First-principles data

trigonal vanadium hafnium tantalum sulfide VHf$_{3}$TaS$_{10}$ in P3m1, no. 156 was studied in r2SCAN+D3(BJ), where its cell parameter a equals 3.516 Å and its length of lattice vector c equals 29.09 Å.
A neutral vacant zinc site (site 1 of 2) in triclinic cadmium mercury zinc selenide CdHgZnSe$_{3}$ in P1, no. 1 (calculated in a cell of 24 atoms) was studied in r²SCAN (remark: doubtful: the moment doesn't fit the electron count, so bands are partly filled on this k-mesh), where its net spin magnetic moment per cell equals 0.668 μB and its maximum local spin moment equals 0.076 μB.
tetragonal strontium indium nitride SrInN(100) in P4/nmm, no. 129 (5.8 Å slab) was studied in GGA-PBEsol, where its electron work function equals 3.51 eV.
Within r²SCAN, a (110) slab of RuCo$_{2}$Al intermetallic (≈8 Å thick, Al → Pt substitution at the outermost Al sites) is found to have a net spin moment of 1.32 μB per atom.